According to DD-PBE0, one H substituting for O in amorphous In-Ga-Zn oxide (In:Ga:Zn = 1:1:4) (Fermi level at Ec, μ referenced to ½E[O₂] and ½E[H₂]) (remark: a learned potential made the glass; not checked against measurements; some of its traps are shallow in r2SCAN, and may ionise in a larger cell) has a σ of the defect formation energy E^f over all sampled sites for q = -1 of 0.47 eV.